Calculations on Na2CdGe2S6 [Cc] with DFT-r2SCAN yield a lattice constant a of 7.339 Å, a lattice constant b of 12.69 Å and a lattice constant c of 11.66 Å.
Calculations on Fr2Te3 [Cmc21] with r2SCAN+D4 yield a volume of 47.7 Å³/atom.
Calculations on ordered Mg$_{0.25}$Hg$_{0.5}$Zn$_{0.25}$S [P3m1] with DFT-HSE06 yield a calculated widest gap near the Fermi level of 1.366 eV and a calculated gap between filled and empty levels of 1.366 eV.
With DFT-PBEsol, we obtain for the (11$\bar{2}$0) face of ScAgGe [P$\bar{6}$m2] (10.8 Å film) a surface energy of 1.41 J/m2.
Calculations on the (100) surface of In3AsSb2 [Cmc21] (8.7 Å film) with PET-OMat-S (machine-learned potential) yield a surface energy of 0.27 J/m2.
With DFT-HSE06, we obtain for the (010) surface of CoNi2Te2 [Ibam] (15.5 Å film) a calculated band gap of 0.00 eV.
With MACE-MPA-0 (machine-learned potential), we obtain for ordered Zr$_{0.5}$Ti$_{0.5}$GeO$_{4}$ [I$\bar{4}$] a formation energy of -2.51 eV/atom.
Calculations on the (001) face of NaAlSe$_{2}$ [C2/m] (5.6 Å film) with DFT-r2SCAN yield a surface energy of 0.51 J/m2.
Calculations on the point defect Zn$_{Cd}$ in cadmium(II) fluoride [P4$_{2}$/mnm] (1 in 8) with DD-RSH-CAM yield a calculated widest gap near the Fermi level of 8.739 eV and a calculated gap between filled and empty levels of 8.739 eV. When undoped CdF2 (cubic fluorite, Fm-3m) is measured, the band gap is 8.0 eV.
Calculations on the (110) face of TiVCoAl [F$\bar{4}$3m] (8.4 Å film) with r2SCAN+rVV10 (remark: doubtful) yield a calculated band gap of 0.00 eV.
With HSE06+D3(BJ), we obtain for ZrV$_{2}$Te$_{6}$ [C2/m] a calculated band gap of 0.00 eV.
Calculations on Ga$_{4}$Al$_{3}$P$_{4}$As$_{3}$ [R3m] with DFT-HSE06 yield a calculated widest gap near the Fermi level of 1.946 eV and a calculated gap between filled and empty levels of 1.946 eV.
Calculations on the (001) face of Pd$_{8}$InGa$_{2}$ [Immm] (6.1 Å film) with r2SCAN+SOC (remark: doubtful: it includes the strain energy of another functional's geometry) yield a surface energy of 1.52 J/m2.
Calculations on ordered Ta$_{0.5}$Nb$_{0.5}$W$_{0.5}$Mo$_{0.5}$ [P4mm] with DFT-r2SCAN yield a volume of 16.7 Å³/atom.
Calculations on the point defect Bi$_{S}$ (next to 1 Mo and 2 Ti) in TiMo$_{2}$S$_{3}$Se$_{3}$ [Cm] (1 in 9) with r2SCAN+D3(BJ)-ATM yield a substitution energy of 2.32 eV.
With DFT (LDA), we obtain for the (010) face of NbPtSi [Pnma] (5.7 Å film) a density of states within about 0.2 eV of the Fermi level of 0.845 states/eV per atom.
With MACE-MPA-0 (machine-learned potential), we obtain for the (10$\bar{1}$0) face of CePtIn [P$\bar{6}$2m] (6.5 Å film) a surface energy of 1.12 J/m2.
With DFT-PBEsol, we obtain for RuCo2Al3 [P4/mmm] a density of states within about 0.2 eV of the Fermi level of 0.427 states/eV per atom.
With DFT-r2SCAN, we obtain for the (10-10) surface of ZnPbF6 [R-3] (7.6 Å film) a mean distance to the nearest neighbour of 1.975 Å, a distance between the film's outermost nuclei of 8.661 Å and a shortest distance between two atoms of 1.760 Å.
With r2SCAN+D3(BJ), we obtain for Ba substituting for Ta (site 2 of 2) in 6R-TaSe2 [R3m] (1 in 8) a density of states within about 0.4 eV of the Fermi level of 0.462 states/eV per atom.
With DFT-PBEsol, we obtain for Pt substituting for Al in NbRu2Al [Fm-3m] (1 in 8) a density of states within about 0.4 eV of the Fermi level of 0.382 states/eV per atom.
With DFT-PBEsol, we obtain for MgPdO$_{3}$ [R$\bar{3}$] a bulk modulus of 170 GPa.
Calculations on HfNb$_{2}$Te$_{6}$ [C2/m] with rVV10 yield a lowest optical phonon at the zone centre (negative if imaginary) of 47.46 cm⁻¹.
Calculations on a neutral La-on-Sc antisite (next to 12 Al, 3 La and 1 Sc) in LaSc3Al8 [P3m1] (36-atom cell) with r2SCAN+D3(BJ)-ATM yield a density of states within about 0.4 eV of the Fermi level of 0.519 states/eV per atom.
Calculations on the point defect Vac$_{Se}$[0] (next to 1 Pt and 2 Sn) in a sheet of Sn$_{2}$PtS$_{4}$Se$_{2}$ (27-atom cell) with SCAN+rVV10 yield a calculated widest gap near the Fermi level of 1.022 eV and a calculated gap between filled and empty levels of 1.022 eV.
Calculations on Nb$_{10}$Ge$_{7}$ [P$\bar{3}$1m] with r2SCAN+SOC yield a density of states within about 0.4 eV of the Fermi level of 0.494 states/eV per atom.
With DFT-r2SCAN, we obtain for Nb$_{8}$Ge [Fmmm] a density of states within about 0.2 eV of the Fermi level of 0.891 states/eV per atom.
With DFT-r2SCAN, we obtain for the (100) face of Pd$_{3}$AuIn [Cmcm] (6.9 Å film) a work function of 4.87 eV.
Calculations on the (001) face of BaCuAs [P2$_{1}$3] (16.5 Å film) with DFT-PBEsol yield a calculated band gap of 0.78 eV.
Calculations on the (11-20) surface of Ru2CoNi [P-6m2] (5.2 Å film) with DFT-HSE06 yield a density of states within about 0.2 eV of the Fermi level of 0.405 states/eV per atom, a spin polarisation near the Fermi level of -27.05 % and a largest spin moment on one atom of 2.287 μB.
With DFT-PBEsol, we obtain for NiNbO$_{4}$ [I4$_{1}$md] a formation energy of -1.85 eV/atom.
With DFT-r2SCAN, we obtain for the (10$\bar{1}$0) face of CsNa$_{2}$Bi [P$\bar{3}$m1] (9.7 Å film) an ionization potential of 1.80 eV.